wurtzite GaN (P63mc), Ni on Ga's site, charge -1, spin 1, about C1 symmetry, nucleus: Ni with 4 N at 2.01 to 2.03 Å, part of the defect and with the most spin
functional: HSE06 hybrid DFT
remark: transition-metal guests' couplings missed their lab check; the orbital term is left out, and may be large
axial nickel-61 hyperfine coupling constant b (convention A∥ = a + 2b): 12.8 MHz

4H-SiC (P63mc), interstitial Ni, 4H polytype, charge +1, spin 1/2, about Cs symmetry, nucleus: Ni with 4 C at 1.90 to 2.07 Å and 6 Si at 2.22 to 2.37 Å, part of the defect and with the most spin
functional: HSE06 hybrid DFT
remark: transition-metal guests' couplings missed their lab check; the orbital term is left out, and may be large
axial nickel-61 hyperfine coupling constant b (convention A∥ = a + 2b): 61.5 MHz